Computed values

Task: estimate the LAK on r²SCAN geometries result for an In atom (neighbours O at 2.05, 2.17, 2.17 and 2.28 Å; H at 1.77 Å; nearest metal Zn at 2.99 Å; 1.77 Å from the defect) at an O vacancy with one H 2.2 Å away (charge -1; as H on metal; the missing O was bonded to 3 In and 1 Ga; the metals nearest to the vacant site are Ga at 1.6 Å, In at 2.2 Å, In at 2.5 Å, In at 2.5 Å and Ga at 3.4 Å) in amorphous 2:1:2 indium-gallium-zinc oxide (remark: such values missed their lab check, which had only other elements; a learned potential made the glass; it may ionize in a larger cell; metals trap two of the electrons, and in HSE06 such forms are almost never as stable as charge +1; the sign means little, as η is near 1).
Answer: ¹¹⁵In quadrupole coupling C_Q (eQV_zz/h) -194 MHz and quadrupolar asymmetry parameter η_Q 0.97

Q: What does HSE06 on r²SCAN geometries give for an O atom (bonded to 2 In and 2 Zn; 2.99 Å from the defect) at an O vacancy with one H 4.1 Å away (charge -1; as H on metal; the missing O was bonded to 2 Ga and 1 Zn; the metals nearest to the vacant site are In at 2.0 Å, In at 2.1 Å, In at 2.4 Å, Ga at 2.8 Å and Ga at 3.5 Å) in am-InGaZnO4 (remark: such values missed their lab check; a learned potential made the glass; it may ionize in a larger cell; metals trap two of the electrons, and in HSE06 such forms are almost never as stable as charge +1)?
A: The ¹⁷O C_Q is -3.81 MHz.

Q: What does GGA-PBEsol give for the band of the Si-O stretch of O bonded to Al and Si (mixed with the Al-O stretch of O bonded to Al and Si; one mode per cell) at the reacting site after the step O-H* + SiMe3(NMe2) → O-SiMe3* + HNMe2 on hydroxylated α-Al2O3(1-102), with 4.1 terminal OH and 4.1 bridging OH per nm² (1.2 nm² cell) (remark: such values missed their lab check in r2SCAN+rVV10; the product may have lower forms)?
A: The harmonic frequency ω is 925 cm⁻¹.

Task: estimate the HSE result for C on Si's site near the interface of nitrided SiO2 on the polar faces of 4H-SiC (3.9 Å into the 4H-SiC from interface 2, the C face, (000-1), of 4H-SiC against nitrided SiO2, at a site bonded to 4 C) (remark: one site in one model).
Answer: M_tot (spin) for charge state -1 1 Bohr magnetons, shortest interatomic distance from the C atom to a bonded neighbor, C, charge state -1 1.575 Å, IAO partial charge on C (charge state -1) -0.03 e and Hirshfeld spin on the main spin-bearing atom, C, q = -1 0.39 Bohr magnetons

Task: estimate the r²SCAN molecular dynamics result for a primary knock-on tellurium atom in antimony telluride (tetradymite structure, recoil atom with 6 Sb bonds, 140-atom supercell at 0 K, r2SCAN+rVV10 equilibrium lattice, kicked along [0.61 -1 0.39 -0.08], 37° off the nearest bond, line of flight 1.6 Å from the Te atom 4.0 Å ahead, one trajectory, recoil energy 20.6 eV).
Answer: number of surviving interstitials, off-site atoms and antisites 2, number of same-species replacements 0.00 and final displacement of the primary knock-on atom 0.1 Å

Task: estimate the r²SCAN+rVV10//rev-vdW-DF2 result for the reaction Ru(CH2CHCHCH2)(PhEt)* → Ru(cyclo[C(CHCH3)CHCHCHCHCH])(CH2CHCHCH2)* + H* on Ru(0001) precovered with 7.5 NH per nm² (1.59 nm² cell, PhEt: ethylbenzene) (remark: the same calculation in rev-vdW-DF2 missed its lab check on clean surfaces' barriers; the layer has a lower arrangement that the search missed).
Answer: TS energy vs. gas-phase reactant -1.55 eV and coverage-induced shift of the transition-state energy from its clean-surface value, both relative to the gas phase 1.89 eV

Task: estimate the binary-encounter-Bethe (BEB) theory on G0W0 levels//ωB97X-D3(BJ) result for gaseous LaCp2(SiH3) (name: bis(cyclopentadienyl)(silyl)lanthanum) (remark: not checked against measurements).
Answer: k_iz (Maxwellian, T_e = 2 eV) 2.4e-15 m³/s, k_iz (Maxwellian, T_e = 3 eV) 1.4e-14 m³/s, k_iz (Maxwellian, T_e = 5 eV) 7e-14 m³/s and k_iz (Maxwellian, T_e = 10 eV) 3e-13 m³/s

Q: What does ωB97M-V/SMD//B3LYP-D4 give for water attack on cluster-modeled SiGe (Ge(SiH3)(OH)2-SiH3) with Ge-Si bond rupture in aqueous solution (4 additional explicit water molecules, pure water, associative mechanism) (remark: this method missed its lab check; in ωB97M-V/SMD it lies below a neighboring minimum, so is no barrier from that side)?
A: The Gibbs free energy of the first transition state (Ge-O bond formation and 2 H transfers) relative to the separated reactants at 25 °C is 88.8 kJ mol⁻¹.

Q: What does rev-vdW-DF2 give for the band of the skeletal bend at C bonded to two C, Mo and N (mixed with the Mo-C stretch of C bonded to two C, Mo and N; the highest in wavenumber of 3 such; one mode per cell) at the reacting site after the step aniline → NHPh* + H* (aniline dissociates at a bond to H) on uncovered (110) face of molybdenum (1.1 nm² per periodic cell) (remark: not checked against measurements; the product may have lower forms)?
A: The IR intensity per cell from the dynamic dipole normal to the surface is 0.2 km/mol.

Q: What does r²SCAN give for the (Si_Y–Si_Y) defect complex in C-type yttrium oxide (most stable geometry for each charge state) (remark: not checked against measurements)?
A: The lowest diagonal component of the elastic dipole tensor in its principal axes, for charge state +2 and a Fermi level at the valence band edge (positive if it swells the crystal) is -31.5 eV, the second-largest principal value of the elastic dipole tensor P_ij at q = +2 with the Fermi level at the valence band edge (positive sign for expansion) is -25.4 eV and the P_max(q = +2, E_F = E_VBM), largest eigenvalue of the elastic dipole tensor (positive = expansion) is -15.6 eV.

Task: estimate the GGA-PBEsol result for N migration along the Σ5 (210)[001] symmetric tilt grain boundary in fcc Ag (remark: the same calculation in r2SCAN missed its lab check).
Answer: segregation energy from the Ag lattice interior, most stable bulk site as reference (negative = stable segregation) -0.55 eV

Task: estimate the LDA on rescaled PBEsol geometries result for the A step (close-packed, with a square microfacet) on the (111) surface of NiSi2 (fluorite structure, unreconstructed, one layer high) (remark: the same calculation in r2SCAN+rVV10 missed its lab check; not converged with the slab's thickness or the k-mesh).
Answer: E_step/E_step(B) (energies per length, close-packed B step with a triangular microfacet) 1.95

Q: What does DD-RSH-CAM give for the F_As defect in cubic Al1 As8 Ga7 (F-43m) (ordered alloy, 16e Wyckoff site, mixed Al1Ga3 coordination shell, average bond length 2.45 Å) (remark: a further charge may be stable)?
A: The highest stable charge state is 2 e and the lowest thermodynamically stable charge state is 0.00 e.

Task: estimate the HSE result for the (Cl_O–Si_Zr) defect complex in monoclinic zirconia (P2_1/c) (charge 0, spin 1/2, on the O site with 3 Zr at a mean 2.09 Å, about C1 symmetry, nucleus: Zr with 7 O at 2.05 to 2.31 Å, 3.3 Å from the atom with the most spin) (remark: this charge is never the stable one).
Answer: integrated spin magnetization in the atom's Voronoi volume 0.041 electrons, local s-channel spin population (PAW-sphere projection) 0.003 electrons and integrated d spin density inside the atomic PAW sphere 0.028 electrons

Q: What does CCSD(T)//ωB97X-D3(BJ) give for gaseous S(NHMe)(NEtMe) (name: (ethylmethylamido)(methylamido)sulfur) (remark: not checked against measurements; the ion is at best metastable)?
A: The EA_ad (anion is a loosely bound fragment complex) is -0.46 eV and the anion VDE (anion is a weakly bound complex of fragments) is 2.11 eV.

Task: estimate the optB88-vdW//rev-vdW-DF2 result for SiH2N(CH3)2 adsorbed on tetragonal MoSi2(110) with mixed Mo/Si termination (remark: the same calculation in rev-vdW-DF2 missed its lab check).
Answer: E_f (vs. CH4(g), NH3(g), SiH4(g), H2(g)) -0.01 eV

Task: estimate the harmonic transition-state theory on rev-vdW-DF2 result for the dissociation of adsorbed CH2CHCH into adsorbed CH2CCH and H on Al(CH3)-precovered Al/Rh-terminated RhAl(110) (5.9 Al(CH3)/nm²) (slab cell with a surface area of 1.01 nm²) (remark: this method missed its lab check on clean surfaces' barriers; an adsorbed state may be short-lived; the barrier may be far too high, as the path may not begin at the reactant's lowest pose; the layer rearranges into a higher form than its reference, and a lower one may exist; only an estimate, as no saddle converged).
Answer: log10 of the reverse rate coefficient in s⁻¹ per surface site at 300 °C, for unit coverages of the reacting species 6.1

Task: estimate the LAK on r²SCAN geometries result for an O atom (bonded to 3 In; 3.56 Å from the defect) at interstitial H (charge -1; as H on metal; nearest metals Zn at 1.6 Å, In at 2.0 Å, In at 3.3 Å, In at 3.3 Å and Zn at 3.4 Å) in amorphous 5:1:6 indium-gallium-zinc oxide (remark: such values missed their lab check; a learned potential made the glass; usually not the lowest form at this charge).
Answer: ¹⁷O C_Q 4.44 MHz

Task: estimate the rev-vdW-DF2 result for an ordered monolayer of the carboxylic acid C12H24O2 (R-COOH → RCOO* + ½ H2, R = undecyl) on clean RuAl(110) (coverage 3.99 molecules nm⁻², 1 per surface cell) (remark: this kind of calculation missed its lab check; r2SCAN+rVV10's magnetism here may be an artefact).
Answer: monolayer thickness (top atom of the uncoated surface to top atom of the molecules, excluding H) 13.4 Å

Q: What does r²SCAN give for a free-standing 0.47 nm diameter [2-1-10] nanowire of Ta2N (P-3m1) (4 atoms per repeat, as Ta2N2)?
A: The broken-bond fraction of the ideal bulk-truncated structure (bulk bonds ≤ 2.61 Å) is 33 % and the ratio of undercoordinated to total atoms N_uc/N_tot for the ideal bulk truncation is 50 %.

Q: What does r²SCAN ΔSCF on r²SCAN+rVV10 geometries give for a Cl atom (bonded to W, and to Hf of the surface) of intact adsorbed WCl6 on a-HfO2 with OH coverage of 6.7 nm⁻² (areal coverage of 0.84 per square nanometer) (remark: its lab check passed, but had no case like this; one small patch, and a learned potential made the glass; at best metastable, as a reacted form is lower; a bond of the surface opens)?
A: The E_B(Cl 2p3/2) (adsorbate-free surface E_vac = 0, calibrated to one experimental line) is 202.45 eV.

Q: What does rev-vdW-DF2 on r²SCAN+rVV10 geometries give for the reaction Si-Si + H2S → Si-SH + H-Si of one molecule with one Si-Si bond in a-SiC:H with 42 at.% H (modeled as Si40C44H60) (at one 2.39 Å bond picked for a low product, with the attacked Si bonded to 2 C and 2 Si, and the leaving Si to 1 H, 2 C and 1 Si at angles of 98°, 116° and 116° to the bond) (remark: not checked against measurements; the glass is a bond-switching model)?
A: The pre-reaction complex (PRC) formation energy from the free gas molecule and the empty glass host is 0.42 eV.

Task: estimate the LAK on r²SCAN geometries result for an In atom (bonded to 5 O at 2.06 to 2.22 Å) in amorphous 5:1:3 indium-gallium-zinc oxide (non-defective cell, melt-quench realization 6) (remark: such values missed their lab check, which had only other elements; a learned potential made the glass).
Answer: ¹¹⁵In quadrupole coupling C_Q (eQV_zz/h) -178 MHz

Q: What does r²SCAN with half a core hole give for an O atom (neighbours In at 2.03 Å (which has 5 O), In at 2.05 Å (5 O), In at 2.09 Å (6 O)) in am-In2O3 (quenched, defect-free, sample ID 5, 1 eV broadening applied, energy calibrant: measured ZnO peak) (remark: such values missed their lab check; a learned potential made the glass)?
A: The O K-edge absorption threshold (taken at a cross-section of 0.25 Mb) is 531.45 eV, the E_centroid (O K-edge XAS, 528–548 eV) is 538.59 eV, the location of the 1st of 2 maxima in the O K-edge absorption cross-section is 533.4 eV and the absorption peak position E_peak at the O K edge (peak 2 of 2) is 538.4 eV.

Task: estimate the ωB97M-V//r²SCAN+rVV10 result for the reaction Al(CF3COO)2* + F* + CF3COOH(g) → Al(CF3COO)3* + HF(g) at a top Al atom (originally bonded to 6 F) on six-coordinate site of α-AlF3(01-12) (1.92 nm² slab cell) (remark: not checked against measurements; a state may be metastable).
Answer: ΔE of ligand uptake 0.77 eV

Task: estimate the optB88-vdW on rev-vdW-DF2 geometries result for an ordered monolayer of the thiol C8H18S (R-SH → RS* + ½ H2, R = octyl) on clean Ni(111) single-crystal surface (coverage 4.81 molecules nm⁻², 1 per surface cell) (remark: this kind of calculation missed its lab check; such changes were mostly too negative; noisy by about 0.05 eV).
Answer: work function shift relative to the uncoated surface -1.99 eV

Q: What does TASK on r²SCAN geometries give for InAlP2 (P-4m2) doped with germanium to 3.4×10²⁰ cm⁻³ (3.12% of the indium sites) (periodically doped ordered alloy, neutral impurities, r2SCAN cell parameters from before doping, excluding SOC) (remark: not checked against measurements)?
A: The energy of the conduction-band valley on the Γ→Z line at 0.21 of its length relative to the CB minimum, undoped host is 0.113 eV, the change on doping in the energy of the conduction valley at 0.21 of the way from Γ to Z relative to the band edge is 0.060 eV, the energy of the conduction valley at R relative to the band edge in the undoped host is 0.117 eV and the change on doping of the conduction-band valley energy at R relative to E_C is 0.085 eV.

Q: What does r²SCAN give for an O atom (bonded to 3 In; 3.13 Å from the defect) at an O vacancy with one H 3.1 Å away (charge -1; as H on metal; the missing O was bonded to 3 In; the metals nearest to the vacant site are In at 1.5 Å, In at 2.1 Å, In at 2.4 Å, Zn at 2.4 Å and In at 3.6 Å) in amorphous In-Zn oxide (In:Zn = 2:1) (remark: not checked against measurements; a learned potential made the glass; it may ionize in a larger cell; metals trap two of the electrons, and in HSE06 such forms are almost never as stable as charge +1; includes a lasting rearrangement of the glass; without the cell's charged background, about 0.2 eV higher per unit of positive charge; with the core hole its sign may differ)?
A: The O 1s binding energy shift in the initial-state approximation, relative to the O mean in the pristine film is -0.03 eV and the initial-state contribution to the O 1s binding energy shift, referenced to the same atom with no defect present is 0.37 eV.

Task: estimate the r²SCAN result for polar orthorhombic (Pca21) HfO2 with La on 12.5% of the cation sites and compensating vacancies on 3.12% of the O sites ((001) film with ε_xx = ε_yy = +2% in the film plane, one quasirandom Hf28La4O62 supercell, monodomain, index 1 for the long axis, index 3 for the polarization direction relative to fluorite) (remark: not checked against measurements; the polar phase is strongly distorted).
Answer: piezoelectric stress constant e33 -1.35 C/m², piezoelectric stress constant e31 -2.19 C/m², piezoelectric stress constant e32 -2.05 C/m², piezoelectric stress constant e15 -0.12 C/m² and piezoelectric stress constant e24 0.15 C/m²

Q: What does optB88-vdW//rev-vdW-DF2 give for I2 adsorbed on Al-terminated D023-ZrAl3(110) (remark: the same calculation in rev-vdW-DF2 missed its lab check on binding energies; some starts fell apart, so it may be short-lived)?
A: The adsorption free energy in the harmonic approximation at 200 °C and 10 Pa is -0.43 eV, the adsorption free energy in the harmonic approximation at 300 °C and 10 Pa is -0.20 eV and the adsorption free energy in the harmonic approximation at 400 °C and 10 Pa is 0.03 eV.

Task: estimate the TASK on r²SCAN geometries result for MgZnO2 (space group 26, Pmc2₁) with an Ge concentration of 6.6×10²⁰ cm⁻³ on Mg sites (3.12% of them) (periodically doped ordered alloy, neutral impurities, r2SCAN cell parameters from before doping, excluding SOC) (remark: not checked against measurements).
Answer: electron–dopant scattering potential (rms matrix element × cell volume) for states 0.56 Å⁻¹ apart and 0.78 eV from the band edge 210 eV Å³

Task: estimate the r²SCAN result for the Li_C defect in 4H-silicon carbide (P6_3mc) (4H polytype, Li displaced from the quasi-cubic C site into a vacancy-interstitial-like configuration, q = +1).
Answer: d(Li–Si) for the 3rd–4th closest Si atoms among the neighbours of Li and of its original site 2.31 Å, Li–Si stretching force constant for the 3rd to 4th nearest Si among the neighbors of Li and of its initial site 4.1 eV/Å², 5th shortest Li···Si contact distance among Si atoms adjacent to Li or to its initial position 2.34 Å, Li–Si stretching force constant for the 5th nearest Si among the neighbors of Li and of its initial site 3.6 eV/Å², 6th shortest Li···Si contact distance among Si atoms adjacent to Li or to its initial position 2.36 Å and Li–Si stretching force constant for the 6th nearest Si among the neighbors of Li and of its initial site 3.9 eV/Å²